{"compound": "zero-bias MIM junction of FE Hf₀.₅Zr₀.₅O₂(001) (Pca2_1) with W(110) on both sides", "system": "8 cation planes thick, ordered alloy, bcc W strained to fit the film, abrupt single-domain model, polarization relative to cubic fluorite, Ta replacing the metal in the top electrode's first plane, P pointing away from the top interface", "method": "PBEsol on r2SCAN+rVV10 geometries", "remark": "not checked against measurements", "through-thickness electric field in the film (positive along P, negative against it) [MV/cm]": 3.4}
{"compound": "amorphous oxide of Ga and Zn in the atomic ratio 5:1", "system": "Ga atom (bonded to 4 O; to 5 O without the defect; 2.86 Å from the defect) at interstitial H (charge +1; as a hydroxyl; nearest metals Ga at 2.4 Å, Ga at 2.4 Å, Ga at 2.4 Å, Ga at 2.5 Å and Ga at 2.9 Å)", "method": "r²SCAN", "remark": "such values missed their lab check; a learned potential made the glass", "C_Q (e²qQ/h) of ⁷¹Ga [MHz]": -7.1, "asymmetry η_Q of the quadrupole coupling tensor": 0.46}
{"compound": "amorphous oxide of In and Zn in the atomic ratio 1:2", "system": "O atom (bonded to 1 In and 3 Zn; 3.23 Å from the defect) at interstitial H (charge +1; as a hydroxyl; nearest metals Zn at 2.3 Å, Zn at 2.5 Å, In at 2.7 Å, In at 2.7 Å and In at 2.7 Å)", "method": "r²SCAN", "remark": "such values missed their lab check; a learned potential made the glass", "C_Q(¹⁷O) [MHz]": 1.67, "asymmetry η_Q of the quadrupole coupling tensor": 0.66}
{"compound": "cubic Y₂O₃", "system": "pair made of the O self-interstitial and Hf substituting for Y, charge 0, spin 1/2, on the Y site with 6 O at a mean 2.28 Å, about C1 symmetry, nucleus: O with 1 Hf at 2.14 Å and 3 Y at 2.22 to 2.34 Å, 2.51 Å from the atom with the most spin", "method": "r2SCAN on HSE06 geometries", "remark": "this charge is never the stable one; in a test radical the isotropic part was over 25% off the all-electron value", "¹⁷O Fermi contact term [MHz]": -4.72, "A_dip(¹⁷O) (A∥ = A_iso + 2A_dip) [MHz]": -4.35}